DFT results

According to LAK on r2SCAN geometries, an O atom (bonded to 2 In and 2 Zn at 1.99 to 2.19 Å) in low-density a-InGaZnO4 (ρ = 4.75 g/cm³) (quenched structure 6, no defects) (remark: such values missed their lab check; a learned potential made the glass) has a quadrupole coupling C_Q of ¹⁷O of -1.86 MHz.

According to r2SCAN, an O atom (bonded to 3 In; 2.52 Å from the defect) at interstitial H (charge -1; as a hydroxyl; nearest metals In at 2.2 Å, In at 2.4 Å, In at 2.5 Å, In at 3.0 Å and In at 3.4 Å) in In2O3 (amorphous) (remark: such values missed their lab check; a learned potential made the glass; it may ionize in a larger cell; metals trap two of the electrons, and in HSE06 such forms are almost never as stable as charge +1) has a quadrupole coupling C_Q of ¹⁷O of 4.22 MHz and a field-gradient asymmetry η of 0.70.